Calculated properties

AlSrF₆ [R-3m, #166] by r²SCAN -> formation energy -3.46 eV/atom